Computed values

| formula | space group | method | result |
|---|---|---|---|
| ilmenite-type CaSnO3 | - | HSE06 | theoretical direct band gap 5.08 eV |
| SbSe3 | P1 | r²SCAN+rVV10 | theoretical direct band gap 0.40 eV |
| NO2 | Pnma | HSE06 | theoretical direct band gap 3.06 eV |
| CaB2O4 | Pa-3 | HSE06 | theoretical direct band gap 8.29 eV |
| In2SnS5 | P-1 | r²SCAN+rVV10 | theoretical direct band gap 1.24 eV |
| CsBiMoSe5 | Pmna | r²SCAN | theoretical direct band gap 1.41 eV |
| Zn2AlO2(AsO4) | P2_1/m | r²SCAN+rVV10 | theoretical direct band gap 2.45 eV |
| CuNi3O4 | I4/mmm | HSE06 | theoretical direct band gap 2.69 eV; mass density 6.85 g/cm^3; energy above the convex hull of competing phases 57 meV atom⁻¹ |
| Sr4Sb2O9 | P321 | HSE06 | theoretical direct band gap 4.85 eV |
| Zn2SbAs | P2_12_12_1 | HSE06 | theoretical direct band gap 0.90 eV |
| Fr2RaSrBi2 | Pmc2_1 | r²SCAN+rVV10 | theoretical direct band gap 0.80 eV |
| Al2TiO5 | Pnna | r²SCAN | theoretical direct band gap 2.83 eV |
| Li2CuVO4 | Pna2_1 | r²SCANh | theoretical direct band gap 2.35 eV; mass density 3.70 g/cm^3; energy above the convex hull of competing phases 23 meV atom⁻¹ |
| MgAl2O4 spinel | - | HSE06 | theoretical direct band gap 7.19 eV |
| Zn2P2S6 | C2/m | HSE06 | theoretical direct band gap 3.57 eV |
| SrAg3GaSe4 | Pnma | r²SCAN | theoretical direct band gap 1.07 eV |